{"compound": "hydroxylated monoclinic HfO2(-111), with 2.3 terminal OH and 2.3 bridging OH per nm²", "system": "surface Hf atom (bonded to 6 O and H; 1.7 Å below the adsorbate-free surface's top heavy atom; one of 2 alike) beside intact adsorbed SiH2(NMe2)2, coverage 0.76 per nm²", "method": "HSE06 ΔSCF on r²SCAN+rVV10 geometries", "remark": "its lab check passed, but had no case like this; its calibration, in a metal, may not carry over; a bond of the surface opens; less sure for a transition metal in a compound", "core-level Hf 4f7/2 binding energy (from the vacuum level of the adsorbate-free surface, calibrated to one measured line) [eV]": 21.30}